{"formula": "Be13C5N2", "sg": "P4/mmm", "xc": "DFT-r2SCAN", "crystal density [g cm⁻³]": 2.34, "E_compound − E_competing phases [meV/atom]": 33, "cohesive energy (E_coh) [eV atom⁻¹]": 5.33}
{"formula": "ScI2Cl", "sg": "No. 12", "xc": "r2SCAN+rVV10", "crystal density [g cm⁻³]": 3.91, "E_compound − E_competing phases [meV/atom]": 21, "cohesive energy (E_coh) [eV atom⁻¹]": 3.88}
{"formula": "PtNaAsS2", "sg": "No. 4", "xc": "rev-vdW-DF2", "V/N [Å³/atom]": 22}
{"formula": "ReTaO6(001)", "sg": "No. 67", "xc": "DFT-r2SCAN", "surface energy per unit area [J m⁻²]": 0.0}
{"formula": "CoFeSi2(410)", "sg": "No. 4", "xc": "DFT-r2SCAN", "surface energy per unit area [J m⁻²]": 2.2}
{"formula": "Zn2Bi2Sb4Te4Se3S4", "sg": "No. 164", "xc": "r2SCAN+rVV10", "shear elastic modulus [GPa]": 20, "modulus of elasticity [GPa]": 50}
{"formula": "La5CSb3(11-22)", "sg": "No. 193", "xc": "DFT-r2SCAN", "surface energy per unit area [J m⁻²]": 0.8}
{"formula": "AlTa2ZrC2", "sg": "No. 194", "xc": "DFT-r2SCAN", "incompressibility [GPa]": 209}
{"formula": "NaTi2(PO4)3", "sg": "R-3c", "xc": "DFT-HSE06", "V/N [Å³/atom]": 13}
{"formula": "LaBO3", "sg": "C2/c", "experiment": "LaBO3 (high-temperature monoclinic, P21/m): density = 5.12 g/cm³ (X-ray density)", "xc": "DFT-r2SCAN", "crystal density [g cm⁻³]": 5.21, "E_compound − E_competing phases [meV/atom]": 27, "cohesive energy (E_coh) [eV atom⁻¹]": 7.05}
{"formula": "Ca2CuAlAs2Se", "sg": "P2/m", "xc": "DD-r2SCANH with spin-orbit coupling", "theoretical VBM–CBM gap [eV]": 1.4}
{"formula": "Bi8Ni8Y10CsTe4", "sg": "No. 6", "xc": "r2SCAN+rVV10", "V/N [Å³/atom]": 27}
{"formula": "MgLa2O4", "sg": "No. 139", "xc": "DFT-HSE06", "theoretical VBM–CBM gap [eV]": 4.2}
{"formula": "Ru2ErH5", "sg": "No. 65", "xc": "DFT-r2SCAN", "remark": "4f moments left out; the magnetic order is undecided", "net magnetic moment μ [μB/atom]": 0.1}
{"formula": "AlAg2Zr2(201)", "sg": "No. 127", "xc": "DFT-r2SCAN", "work function [eV]": 3.9}
{"formula": "Ir2KO4", "sg": "No. 11", "xc": "DFT-r2SCAN", "remark": "the magnetic order is undecided", "net magnetic moment μ [μB/atom]": 0.0}
{"formula": "Mo3CaS4", "sg": "No. 2", "xc": "DFT-r2SCAN", "V/N [Å³/atom]": 20}
{"formula": "ZnMg2N2", "sg": "No. 73", "xc": "DFT-r2SCAN", "formation energy from the elements [eV atom⁻¹]": -0.7}
{"formula": "WIn3Tl3O12", "sg": "No. 146", "case": "neutral O vacancy defect", "xc": "DFT-r2SCAN", "vacancy-induced change in total magnetic moment [μB]": 0.00}
{"formula": "Nb18TiRb4O49", "sg": "No. 71", "xc": "DFT-r2SCAN", "theoretical direct band gap [eV]": 2.37}
{"formula": "GaCu", "sg": "No. 187", "xc": "DFT-PBEsol", "crystal density [g cm⁻³]": 8.25, "E_compound − E_competing phases [meV/atom]": 86, "density of states at the Fermi level [per eV per atom]": 0.24}
{"formula": "Co8Ca3NaKGe8", "sg": "No. 107", "xc": "r2SCAN+rVV10", "remark": "the magnetic order is undecided", "net magnetic moment μ [μB/atom]": 0.0}
{"formula": "Sc2PbSe4", "sg": "No. 62", "experiment": "Sc2PbSe4 (orthorhombic): density = 5.9808 g/cm³ (calculated from X-ray cell)", "xc": "r2SCAN+rVV10", "crystal density [g cm⁻³]": 5.97, "E_compound − E_competing phases [meV/atom]": 5, "cohesive energy (E_coh) [eV atom⁻¹]": 4.79}
{"formula": "FrTh2As3", "sg": "P-3m1", "case": "elements: metals", "xc": "r2SCAN+rVV10", "formation energy of the most stable exchange antisite pair [eV]": 5.08}